Within r2SCAN+rVV10, HfO2:Er (Pca2₁, 6.25% cation-site substitution, 1.56% of O sites vacant for charge balance) (ε = 0% (biaxial), (111) film, Hf30Er2O63 SQS supercell, uniform P reversal, spacer and polar layers trading places) (remark: not checked against measurements) is found to have a switching barrier of 65.8 meV per formula unit, an energy of the reversed state relative to the start, with the dopants left in place of 15.1 meV per formula unit, a spontaneous polarization (half the charge switched along c) of 49.8 μC/cm² and a spontaneous polarization (normal to the film) of 29.0 μC/cm².

Within HSE06 on r2SCAN+rVV10 geometries, wurtzite-structure GaN containing 25 at.% zinc and 25 at.% germanium relative to total cations (zero pressure, single Ga24Zn12Ge12N48 SQS realization, lowest switching path found with all atoms free to move independently, 48 f.u.) (remark: not checked against measurements) is found to have a switching barrier of 108.5 meV per formula unit.